non-crystalline WO₃ bearing 4.1 surface OH per nm² to mimic the native oxide of W metal in comparison with non-crystalline HfO₂ bearing 6.7 surface OH per nm², initial uptake of tetrakis(dimethylamido)hafnium after the inhibitor acetylacetone (enol) (100 Pa; a layer with a one-molecule gap in each cell wherever it stays), precursor pressure at the surface 10 Pa by transition-state theory on r2SCAN+rVV10 (no better than guessing on published processes) (remark: this method missed its lab check on sticking probabilities; first steps on ideal surfaces, not a film's selectivity; one patch of a glass that a learned potential made; the limits are for a further step that takes 1 s or no time; this approach missed its lab check on selectivity; uptake on HfO2 is rough; uptake on oxidised W is rough) => lower limit of log10 of the uptake rate on oxidised W over that on HfO2 (150 °C) 7.3, lower limit of log10 of the uptake rate on oxidised W over that on HfO2 (250 °C) 7.9, lower limit of log10 of the uptake rate on oxidised W over that on HfO2 (350 °C) 8.3, upper limit of log10 of the uptake rate on oxidised W over that on HfO2 (150 °C) 18.0, upper limit of log10 of the uptake rate on oxidised W over that on HfO2 (250 °C) 17.3, upper limit of log10 of the uptake rate on oxidised W over that on HfO2 (350 °C) 16.1
amorphous oxide with a metal composition of In:Ga:Zn = 1:4:1, O atom (bonded to 2 Ga and 1 Zn at 1.82 to 1.97 Å), defect-free quenched configuration #2 by DFT-r2SCAN (remark: such values missed their lab check; a learned potential made the glass) => quadrupole coupling C_Q of ¹⁷O 4.96 MHz, field-gradient asymmetry η 0.08
amorphous oxide with a metal composition of In:Ga:Zn = 1:2:1, H atom (of a hydroxyl; nearest O at 1.008 and 1.52 Å; its O has Ga at 1.85 Å (which has 4 O), Zn at 1.95 Å (4 O)) at interstitial H (charge -1; as a hydroxyl; nearest metals Zn at 2.4 Å, Ga at 2.5 Å, Zn at 2.6 Å, Ga at 2.7 Å and Zn at 2.7 Å) by DFT-r2SCAN (remark: such values missed their lab check, which had only other elements; a learned potential made the glass; it may ionize in a larger cell; metals trap two of the electrons, and in HSE06 such forms are almost never as stable as charge +1) => quadrupole coupling C_Q of ²H 0.173 MHz, field-gradient asymmetry η 0.10
Cu(111) (clean surface), HfI4 adsorbed on a full inhibitor layer of acetic acid (bound by AcOH → C2H3O2* + ½ H2; 6.7 per nm²), 1.48 nm² supercell, gas pressure 10 Pa by transition-state theory on optB88-vdW//r2SCAN+rVV10 (remark: not checked against measurements; with estimated vibrations) => log10 of the equilibrium fractional coverage by the intact molecule, ignoring reactions (250 °C) -9.4
Mo(110) (clean surface), reaction Mo(CO)6 → Mo(CO)5* + CO* at a full inhibitor layer of pivalic acid (bound by tBuCOOH → C5H9O* + O* + ½ H2; 2.6 per nm²), less one molecule per cell,, 1.54 nm² supercell, gas pressure 10 Pa by transition-state theory on rev-vdW-DF2//r2SCAN+rVV10 (remark: not checked against measurements; with estimated vibrations) => log10 of the net rate per site in s⁻¹, ignoring competing reactions (150 °C) 4.2, log10 of the net rate per site in s⁻¹, ignoring competing reactions (250 °C) 4.2, log10 of the net rate per site in s⁻¹, ignoring competing reactions (350 °C) 4.1
an adlayer of atomic C on Al-terminated θ-CuAl2(001), 1.46 nm² cell by RPBE//rev-vdW-DF2 (remark: not checked against measurements; lies above a mixture of thinner and denser layers in rev-vdW-DF2) => mean formation energy per adsorbate (2.7 per nm², against CH4(g) and H2(g)) 2.38 eV
diamond cubic silicon, Cl_{Si}, charge +2, spin 1/2, about C2v symmetry, nucleus: Si with 4 Si at 2.35 to 2.36 Å, 5.68 Å from the atom with the most spin, mean of 2 alike by DD-PBE0 on HSE06 geometries => net spin on the atom (in its Voronoi cell) 0.005 electrons
gas-phase dissociative ionization e⁻ + GeH2(thf) → GeH(thf) + H⁺ + 2 e⁻, thf: tetrahydrofuran by ωB97M-V//ωB97X-D3(BJ) (remark: not checked against measurements) => thermochemical threshold energy at 0 K 16.46 eV
WO₂_ads on tungsten (110) by r2SCAN+rVV10//rev-vdW-DF2 (remark: the same calculation in rev-vdW-DF2 missed its lab check) => adsorption energy (negative if bound) -6.92 eV, formation energy (against W(s), H2O(g) and H2(g)) -2.13 eV
gaseous SiH3⁺, singlet, cation of: silyl radical by ωB97X-D3(BJ) => Hirshfeld charge on the Si atom 0.91 e, Hirshfeld charge on each H atom 0.03 e
dissociative ionization of gaseous Zn(CF₃) by electron impact yielding Zn⁺ + CF₃ + 2 e⁻ by r2SCAN-D4//ωB97X-D3(BJ) (remark: not checked against measurements) => thermochemical threshold energy at 0 K 10.18 eV
an O vacancy with added F near the interface of amorphous Al2O3 on bixbyite In2O3(001), 4.7 Å into the bixbyite In2O3 from interface 1 by DFT-r2SCAN (remark: one site in one model; not checked against measurements) => binding energy (positive if bound) relative to a free F atom (charge +1 before and after) 6.03 eV, binding energy (positive if bound) relative to a free F atom (Fermi level at the VBM of bixbyite In2O3) 4.28 eV, binding energy (positive if bound) relative to a free F atom (Fermi level at mid-gap of bixbyite In2O3) 5.11 eV, binding energy (positive if bound) relative to a free F atom (Fermi level at the CBM of bixbyite In2O3) 5.95 eV
amorphous MoO₃ with 4.1 OH/nm² (model of the native oxide on Mo), reaction O-H* + Ru(chd)(CO)3 → O-Ru(CO)3(chd·H)* (Ru(chd)(CO)3 = tricarbonyl(1,3-cyclohexadiene)ruthenium), slab cell with a surface area of 1.46 nm² by r2SCAN+rVV10 (remark: this method missed its lab check on barriers; one patch of a glass that a learned potential made) => transition-state energy (relative to the separated reactants) -0.06 eV
melt-quenched Al₂O₃ thin film on CsCl-type OsAl(110), layer coverage 49 nm⁻², mean over 2 configurations, surface supercell area 102 Å² by PBEsol + SOC + Boltzmann transport (remark: the same calculation in r2SCAN missed its lab check on pure metals; a learned potential made the layer; the bare face reconstructs in this cell) => diffuseness 1 - p of electron scattering (share of drift momentum lost, 0 if specular) 0.709, added resistivity times thickness per surface of a thick film (averaged over current directions) 8.24 μΩ cm nm, added resistivity times thickness per surface of a thick film (current along [001]) 6.38 μΩ cm nm, added resistivity times thickness per surface of a thick film (current along [1-10]) 10.10 μΩ cm nm
Ge(100)(2×1)-Cl, one Cl atop each dimer atom, etch step (*Ge)GeCl3 + H(g) → *Ge• + GeHCl3(g) (H• breaking the last Ge-Ge back bond; once the site has reacted with 2 Cl2), A = 1.28 nm² per surface cell by rev-vdW-DF2//r2SCAN+rVV10 (remark: not checked against measurements; includes the strain of a crowded layer) => adsorption energy before reaction (negative if bound) -0.06 eV, reaction energy (from the separated reactants to the separated products) -2.86 eV, reaction energy (from the separated reactants to the adsorbed products, before desorption) -3.17 eV, desorption energy of the gaseous product 0.31 eV
Ru(0001) (clean surface), reaction RuO4 → RuO3* + O* at a full inhibitor layer of 2,2,6,6-tetramethyl-3,5-heptanedione (enol) (bound by Hthd → C11H19O2* + ½ H2; 1.9 per nm²), 1.57 nm² supercell, gas pressure 10 Pa by transition-state theory on optB88-vdW//r2SCAN+rVV10 (remark: not checked against measurements; from a constrained structure, not a true saddle; the adsorbed precursor is ionized, so this holds only at about one per cell; the inhibitors move aside, over an unknown barrier; the top may be a constrained point on the way into the layer; with estimated vibrations) => Arrhenius activation energy of the reaction from the adsorbed state (250 °C) 0.29 eV, log10 of the rate constant of the reaction from the adsorbed state in s⁻¹ (250 °C) 9.3